* regular O atom near the interface of SiO2 on Si0.5Ge0.5(001) strained to Si, 0.1 Å into the Si0.5Ge0.5 from interface 2, total charge +1, reaction: H in a bond of the channel → H on the interface's O: r²SCAN (remark: one path at one site in one model; more than one step, with one saddle converged; only H's modes are counted; not checked against measurements) ZPE correction to the forward barrier (H) -0.109 eV, forward-barrier shift from zero-point motion with deuterium -0.077 eV, ΔE_ZPE,rev (H) -0.217 eV, change in reverse barrier height due to zero-point energy, D case -0.153 eV, change in reaction energy due to zero-point energy, for hydrogen 0.108 eV, ZPE correction to the reaction energy (D) 0.076 eV
* Si dangling bond back-bonded to three O atoms near the SiO2/Si(001) interface, 3.1 Å into the amorphous SiO2 from interface 1, total charge 0, reaction: Si-H + H2O → Si-OH + H2: r²SCAN (remark: one path at one site in one model; only H's modes are counted; not checked against measurements) ZPE correction to the forward barrier (H) -0.130 eV, forward-barrier shift from zero-point motion with deuterium -0.092 eV, ΔE_ZPE,rev (H) 0.060 eV, change in reverse barrier height due to zero-point energy, D case 0.042 eV, change in reaction energy due to zero-point energy, for hydrogen -0.189 eV, ZPE correction to the reaction energy (D) -0.134 eV